Simulation summary

Task: estimate the r2SCAN meta-GGA result for C2DyW [Pnma].
Answer: DOS at the Fermi level 0.28 per eV per atom

Task: estimate the r2SCAN meta-GGA result for Cu2La4Sn5 [C2/m].
Answer: bulk resistivity times mean free path along the axis where the product is largest 113 ×10⁻¹⁶ Ω m²

Q: What does r2SCAN meta-GGA give for Pd3PtSb [C2/m]?
A: The total DOS at the Fermi energy calculated with SOC is 0.48 per eV per atom.

Task: estimate the r2SCAN meta-GGA result for As2Mg2RhRu [Ibam].
Answer: optical reflectivity R at 450 nm 37 %, optical reflectivity R at 550 nm 37 %, optical reflectivity R at 633 nm 36 % and optical reflectivity R at 650 nm 37 %

Q: What does r2SCAN+U give for AlMoO4 [Cmmm]?
A: The modulus of rigidity (G) is 130 GPa, the Young's modulus of elasticity is 331 GPa, the Poisson's ratio is 0.28, the ρ is 5.17 g/cm^3, the bulk modulus is 245 GPa and the AU is 1.2.

Task: estimate the r2SCAN+rVV10 result for C14H10CdN6S2 [P-1].
Answer: stiffness coefficient c44 6.6 GPa, stiffness coefficient c55 10.3 GPa, stiffness coefficient c66 12.6 GPa, stiffness coefficient c14 2.3 GPa, stiffness coefficient c15 -7.0 GPa and stiffness coefficient c16 -8.2 GPa

Q: What does r2SCAN+rVV10 give for La3NPd [P2/m]?
A: The dNN(La–N) is 2.54 angstrom and the dNN(La–Pd) is 2.93 angstrom.

Task: estimate the r2SCAN+U result for Mn3O8Sn [R-3m].
Answer: dNN(Mn–O) 1.91 angstrom and dNN(Sn–O) 2.08 angstrom

Q: What does r2SCAN meta-GGA give for Ge8Ni5Sc9 [Immm]?
A: The Bader volume averaged over Sc sites is 12.0 Å³, the Bader volume averaged over Ni sites is 15.8 Å³ and the Bader volume averaged over Ge sites is 23.0 Å³.

Q: What does r2SCAN meta-GGA give for AgTi3S6 [P-31c]?
A: The imaginary part of the dielectric constant due to interband transitions at 0.5 eV is 2.3, the imaginary part of the dielectric constant due to interband transitions at 0.75 eV is 1.5, the imaginary part of the dielectric constant due to interband transitions at 1 eV is 5.8, the imaginary part of the dielectric constant due to interband transitions at 1.25 eV is 9.4, the imaginary part of the dielectric constant due to interband transitions at 1.5 eV is 11 and the imaginary part of the dielectric constant due to interband transitions at 2 eV is 7.0.

Q: What does r2SCAN meta-GGA give for Ag4Au2In [C2/m]?
A: The imaginary part of the dielectric constant due to interband transitions at 0.5 eV is 53, the imaginary part of the dielectric constant due to interband transitions at 0.75 eV is 21, the imaginary part of the dielectric constant due to interband transitions at 1 eV is 12, the imaginary part of the dielectric constant due to interband transitions at 1.25 eV is 9.3, the imaginary part of the dielectric constant due to interband transitions at 1.5 eV is 15 and the imaginary part of the dielectric constant due to interband transitions at 2 eV is 11.

Q: What does r2SCAN+rVV10 give for C2H6MnO6P2 [P-1]?
A: The conduction-band effective mass at 4° from [1−10] is 3.6 m_e.

Task: estimate the r2SCAN shifted to the HSE06 gap result for CmHPo [P-6m2].
Answer: calculated onset energy in excess of the band gap Eg 0.27 eV, photon energy hν at the 10 per micron onset of direct absorption 2.56 eV, linear absorption coefficient (direct transitions, 589 nm) 0.00 per μm and ideal solar cell efficiency for a 0.5 μm thick absorber with direct absorption only 13.4 %

Task: estimate the r2SCAN+U result for O3ScTi [R-3].
Answer: antiferromagnetic ordering temperature 22 K, mean-field transition temperature TMF 40 K, θCW 30 K, magnon bandwidth 42 meV and highest magnon speed 2.0 km s⁻¹

Q: What does r2SCAN meta-GGA give for InIrSr2 [Amm2]?
A: The bulk resistivity times mean free path along the axis where the product is largest is 48.4 ×10⁻¹⁶ Ω m².

Q: What does r2SCAN meta-GGA give for wadeite (K2O9Si3Zr)?
A: The mean Bader effective charge QB of K is 0.89 e, the mean Bader effective charge QB of Zr is 2.79 e, the mean Bader effective charge QB of Si is 3.33 e and the mean Bader effective charge QB of O is -1.62 e.